DFT results

PBEsol ΔSCF on r²SCAN+rVV10 geometries predicts that a surface Ti atom (bonded to 5 N, and to N of the adsorbate; 0.2 Å above the adsorbate-free surface's top heavy atom) beside intact adsorbed NH2 on clean TiN(100) slab (surface concentration Γ = 0.86 nm⁻²) (remark: its lab check passed, but had no case like this) has a XPS chemical shift of Ti 2p3/2 from the substrate component of 0.53 eV. r²SCAN ΔSCF on r²SCAN+rVV10 geometries gives a surface Ti atom (bonded to H and 8 Si, and to C and Ga of the adsorbate; 0.1 Å above the adsorbate-free surface's top heavy atom) beside intact adsorbed GaEt3 on bare C54-TiSi2(001) (coverage 0.64 per nm²) (remark: its lab check passed, but had no case like this; the thin slab distorts; the surface is metastable, as it has a lower form; at best metastable, as a reacted form is lower) a XPS chemical shift of Ti 2p3/2 from the substrate component of 0.73 eV, a Ti 2p3/2 BE shift from the substrate line (initial-state part only) of 1.11 eV and a final-state contribution to the Ti 2p3/2 core-level shift relative to the substrate peak of -0.38 eV. HSE06 ΔSCF on r²SCAN+rVV10 geometries gives a surface Ti atom (bonded to 6 O; 1.4 Å below the surface's top heavy atom; one of 6 alike) of bare anatase TiO2(101) (remark: less sure for a transition metal in a compound) a XPS chemical shift of Ti 2p3/2 from the substrate component of 0.00 eV.